DFT results

compound  symmetry  system  theory  result
Ni2Pd  P-6m2  -  SevenNet-l3i5 (machine-learned potential)  elastic constant C44 56.05 GPa; Poisson's ratio (Hill average) 0.359; longitudinal speed of sound in a polycrystal 5.284 km/s; transverse speed of sound in a polycrystal 2.481 km/s; elastic Debye temperature 357.8 K
In2SbBi  P4mm  +2.4% biaxial strain in the (110) plane, other dimensions held  LDA  mean in-plane stress, positive in tension 1.873 GPa